We ran r²SCAN with semicore states on an O atom (bonded to 2 In, 1 Ga and 1 Zn at 1.87 to 2.37 Å) in a-InGaZnO4 (defect-free quenched configuration #4) (remark: such values missed their lab check; a learned potential made the glass) and found that its quadrupole coupling C_Q of ¹⁷O is 2.50 MHz.